First-principles data

Ca6Au5 (123) (#71); r2SCAN; surface energy: 0.7 J/m²
BeInSiN3 (310) (#9); r2SCAN (remark: may be polar); surface energy: 2.1 J/m²